Calculated properties

* wurtzite-stannite Cu2HgSiS4: r2SCAN + spin-orbit coupling (remark: The undoped crystal's own electrons and holes change the coefficient by 10 μV/K or more up to 10¹⁸ per cm³ at 600 K and up to 10¹⁹ at 900 K, and the second set's often at heavier doping and lower temperature too. Those values, of which some even have their sign reversed, hang on the gap, and on giving electrons and holes the same relaxation time. r2SCAN usually makes a gap too narrow. HSE06 gives these bands a gap of 1.64 eV) intrinsic electrical conductivity in the a direction divided by the relaxation time at 600 K 0.0058 ×10¹⁸ per Ω m s, intrinsic electrical conductivity in the a direction divided by the relaxation time at 900 K 0.12 ×10¹⁸ per Ω m s, relaxation-time-normalized electrical conductivity of the undoped crystal parallel to the b axis at 600 K 0.0026 ×10¹⁸ per Ω m s, relaxation-time-normalized electrical conductivity of the undoped crystal parallel to the b axis at 900 K 0.050 ×10¹⁸ per Ω m s, intrinsic electrical conductivity in the c direction divided by the relaxation time at 600 K 0.0044 ×10¹⁸ per Ω m s, intrinsic electrical conductivity in the c direction divided by the relaxation time at 900 K 0.088 ×10¹⁸ per Ω m s
* NiCN2 (space group P63/mmc): r2SCAN meta-GGA root-mean-square displacement of Ni along one axis at 298 K 0.072 angstrom, root-mean-square displacement of C along one axis at 298 K 0.076 angstrom, root-mean-square displacement of N along one axis at 298 K 0.084 angstrom
* Ag2BeGeO4 (space group I-4): r2SCAN meta-GGA electron polaron coupling constant α 1.34, electron polaron stabilization energy 70 meV, conduction-band polaron mass 0.42 m0, hole–LO-phonon Fröhlich coupling αh 5.19, stabilisation energy of the hole polaron 280 meV, average longitudinal optical (LO) phonon energy 51 meV
* MgZn3O4 (space group Pmn21): r2SCAN meta-GGA isochoric specific heat capacity (298 K) 0.547 J g⁻¹ K⁻¹